First-principles data

* Zr2GaGe [P2_1/m, no. 11]: DFT (r2SCAN) states at the Fermi level per eV per atom of its element (Zr 4d) 0.66, states at the Fermi level per eV per atom of its element (Ga 4s) 0.004, states at the Fermi level per eV per atom of its element (Ga 4p) 0.085, states at the Fermi level per eV per atom of its element (Ge 4s) 0.004, states at the Fermi level per eV per atom of its element (Ge 4p) 0.058
* TiNbO4 [P-1, no. 2]: r2SCAN+U Neel temperature 9.5 K, mean field temperature 77 K, Curie Weiss temperature -62 K, magnon bandwidth 25 meV, fastest magnon speed 9.6 km/s, slowest magnon speed 2.3 km/s
* Y3C5 [P4/mmm, no. 123]: DFT (r2SCAN) unscreened plasma energy of free electrons 2.75 eV, least unscreened plasma energy over polarisations 1.60 eV, lowest plasmon 2.78 eV, width of clear window above plasmon 0.00 eV, sunlight absorbed by an opaque piece 57 %, daylight through a 10 nm film 56 %
* Ga3Te3I [Pnma, no. 62]: r2SCAN+rVV10 formation energy -0.47 eV/atom
* GdIBr [Pm, no. 6]: r2SCAN+rVV10 nearest neighbours (Gd–Br) 2.94 Å, nearest neighbours (Gd–I) 3.11 Å
* V2RuPt2 [C2/m, no. 12]: DFT (r2SCAN) volume 14.2 Å³/atom
* Ti8InSb2 [C2/m, no. 12]: DFT (r2SCAN) states at the Fermi level per eV per atom of its element (Ti 3d) 0.67, states at the Fermi level per eV per atom of its element (In 5s) 0.005, states at the Fermi level per eV per atom of its element (In 5p) 0.12, states at the Fermi level per eV per atom of its element (Sb 5s) 0.009, states at the Fermi level per eV per atom of its element (Sb 5p) 0.094
* DyRu3B2 [P6/mmm]: DFT (r2SCAN) interband ε2 (3 eV) 15, interband ε2 (5 eV) 7.9